Calculated properties

* (0001)-oriented Cu₂ZrP₂ surface [P3̄m1, #164], slab thickness = 18.2 Å: DFT-PBEsol DOS near EF (about ±0.2 eV) 0.167 states/eV per atom
* (1 1 0)-oriented MoNiSi surface [F4̄3m, #216], slab thickness = 9.9 Å: AM05 DOS near EF (about ±0.2 eV) 1.294 states/eV per atom, spin polarization near EF 29.37 %, largest local spin magnetic moment μ_spin 0.703 μ_B
* FeRh, slab cut parallel to the (110) plane, approx. thickness 10 Å, Zr instead of the outermost Fe: DFT (LDA) DOS near EF (about ±0.2 eV) 1.059 states/eV per atom, spin polarization near EF -42.28 %, largest local spin magnetic moment μ_spin 3.098 μ_B
* Cu₂SeTe [Pmm2, #25], freestanding sheet, 3 monolayers: revPBE+D3(BJ) DOS near EF (about ±0.2 eV) 0.423 states/eV per atom
* (101̄0)-oriented RhCo surface [R3̄m, #166], slab thickness = 3.8 Å: DFT-PBEsol DOS near EF (about ±0.2 eV) 1.606 states/eV per atom, spin polarization near EF -29.43 %, largest local spin magnetic moment μ_spin 1.975 μ_B
* (1 0 0)-oriented InBi surface [P4/nmm, #129], slab thickness = 9.9 Å: PW91 (remark: doubtful) DOS near EF (about ±0.2 eV) 0.379 states/eV per atom
* TiSi2, (001) film, about 8 Å thick, with Ta for the outermost Ti: DFT (LDA) DOS near EF (about ±0.2 eV) 0.712 states/eV per atom
* (0 0 1)-oriented WMoC surface [P2₁2₁2, #18], slab thickness = 6.0 Å: DFT-PBEsol DOS near EF (about ±0.2 eV) 0.679 states/eV per atom
* W₂MoSi₆, slab cut parallel to the (001) plane, approximately 10 Å in thickness, {100}-oriented in the parent tetragonal frame, hafnium in place of the outermost tungsten: DFT (LDA) DOS near EF (about ±0.2 eV) 0.527 states/eV per atom, largest local spin magnetic moment μ_spin 0.000 μ_B
* (112̄0)-oriented MgBi surface [P6̄m2, #187], slab thickness = 5.5 Å: DFT-PBEsol DOS near EF (about ±0.2 eV) 0.533 states/eV per atom
* (1 0 0)-oriented TiVW₂N₂ surface [Imm2, #44], slab thickness = 8.4 Å: r2SCAN+rVV10 DOS near EF (about ±0.2 eV) 0.620 states/eV per atom
* TaNbAsP [Imm2, #44]: DFT-PBE DOS near EF (about ±0.2 eV) 0.176 states/eV per atom
* (112̄0)-oriented PtSeTe surface [P3m1, #156], slab thickness = 7.8 Å: DFT (LDA) DOS near EF (about ±0.2 eV) 0.669 states/eV per atom
* PdNiGe₂ [P2₁/m, #11]: DFT-PBEsol DOS near EF (about ±0.2 eV) 0.348 states/eV per atom
* Cu₂NiSn [Ama2, #40]: DFT-PBE (remark: doubtful) DOS near EF (about ±0.2 eV) 0.473 states/eV per atom
* HfSnS₂Se₂ [P2/m, #10], freestanding sheet, 3 monolayers: PBE+D3(BJ) (remark: doubtful) DOS near EF (about ±0.2 eV) 0.142 states/eV per atom